Computed values

formula & space group & method & remark & result \\
\hline
La3O4At & P4/mmm & PET-MAD-S 1.6 (machine-learned potential) & - & lowest Γ-point phonon frequency excluding acoustic modes (imaginary reported as negative) 40.32 1/cm \\
orthorhombic ZrTi5AlP2 & No. 38 & PET-OMAD-S (machine-learned potential) & - & lowest Γ-point phonon frequency excluding acoustic modes (imaginary reported as negative) 64.03 1/cm \\
trigonal Cs2PdTeO6 & No. 164 & PET-OMAD-S (machine-learned potential) & - & lowest Γ-point phonon frequency excluding acoustic modes (imaginary reported as negative) 27.30 1/cm \\
MgAu2CoC & P4/mmm & SevenNet-l3i5 (machine-learned potential) & - & lowest Γ-point phonon frequency excluding acoustic modes (imaginary reported as negative) 16.95 1/cm \\
rhombohedral Mg2ScBiO6 & No. 146 & GGA-PBEsol & - & lowest Γ-point phonon frequency excluding acoustic modes (imaginary reported as negative) 188.0 1/cm; average electronic part of the relative permittivity 4.912; directionally averaged long-wavelength refractive index 2.216; Δn (ne − no) -0.023 \\
triclinic CH3N3O2Se & No. 2 & rVV10 & - & lowest Γ-point phonon frequency excluding acoustic modes (imaginary reported as negative) 50.99 1/cm \\
tetragonal ZrVCu2Pb4 & No. 99 & GGA-PBEsol & - & lowest Γ-point phonon frequency excluding acoustic modes (imaginary reported as negative) 20.97 1/cm \\
tetragonal Sc5PdIn4 & No. 123 & GGA-PBEsol & - & lowest Γ-point phonon frequency excluding acoustic modes (imaginary reported as negative) 48.39 1/cm \\
monoclinic HfW3C2N2 & No. 12 & PET-OMat-S (machine-learned potential) & - & lowest Γ-point phonon frequency excluding acoustic modes (imaginary reported as negative) 102.1 1/cm \\
trigonal BaIrRhO6 & No. 149 & MACE-MPA-0 (machine-learned potential) & - & lowest Γ-point phonon frequency excluding acoustic modes (imaginary reported as negative) 78.63 1/cm \\
tetragonal TlRbLi2Te2 & No. 99 & LDA & - & lowest Γ-point phonon frequency excluding acoustic modes (imaginary reported as negative) 33.12 1/cm \\
VCrMnGe & F-43m & r²SCAN & doubtful & lowest Γ-point phonon frequency excluding acoustic modes (imaginary reported as negative) 219.9 1/cm \\